First-principles data

Crystal & Case & Theory & Remark & Quadrupole coupling C_Q of ⁶⁷Zn [MHz] & Field-gradient asymmetry η \\
\hline
amorphous InGaZnO4 & Zn atom (bonded to 4 O; 3.93 Å from the defect) at an O vacancy holding one H (charge +1; as H on metal; the missing O was bonded to 1 Ga and 3 Zn; nearest metals Zn at 1.8 Å, Zn at 1.9 Å, Zn at 2.6 Å, Ga at 3.0 Å and In at 3.4 Å) & r²SCAN & such values missed their lab check; a learned potential made the glass & -12.7 & 0.83 \\